Computed values

Crystal	Symmetry	Method	Remark	ΔH$_{f}$ [eV/atom]
orthorhombic Co$_{5}$Cu$_{2}$	Immm	BEEF-vdW	doubtful: it includes the strain energy of another functional's geometry	0.12
CaZnSeTe	R3m	PET-MAD-S 1.6 (machine-learned potential)	-	-1.07
monoclinic Sr$_{2}$CaIrS$_{6}$	P2$_{1}$/c	MACE-MPA-0 (machine-learned potential)	-	-1.21
CsScO2	R-3m	DFT (LDA)	doubtful: it includes the strain energy of another functional's geometry	-2.97
tetragonal Pt$_{6}$CoSi$_{7}$	P4/mmm	BEEF-vdW	-	-0.18
C4H4N6S5	P21/c	r²SCAN+D3(BJ)	-	0.12
Ir2Cu3Al3	P3m1	revTPSS	doubtful: it includes the strain energy of another functional's geometry	-0.31
ZrNb3Si2	Fmm2	DFT-PBEsol	-	-0.68
trigonal Sr$_{2}$In$_{6}$Pb	P-3m1	r²SCAN+rVV10+SOC	-	-0.39
NbSe2	P63/mmc	DFT (LDA)	doubtful: it includes the strain energy of another functional's geometry	-0.88
orthorhombic Pt$_{2}$Ni	Cmcm	AM05	doubtful: it includes the strain energy of another functional's geometry	-0.06
orthorhombic Cd$_{2}$MgSe$_{3}$	Immm	WC	doubtful: it includes the strain energy of another functional's geometry	-0.80
tetragonal Cs$_{2}$CdGeTe$_{4}$	I-42m	DFT-HSE06	-	-0.72
orthorhombic ZrTi$_{5}$AlSb$_{2}$	Amm2	DFT-r2SCAN	-	-0.45
rhombohedral RbPbCl$_{3}$	R-3	PET-OMat-S (machine-learned potential)	-	-1.68
Pt2Cu2Ga	R-3m	AM05	doubtful: it includes the strain energy of another functional's geometry	-0.09